DFT results

DFT (PBEsol) run on rhombohedral Ba2Au3 (R-3m, #166), (10-11) face, slab thickness = 12.2 Å finished: work function = 2.03 eV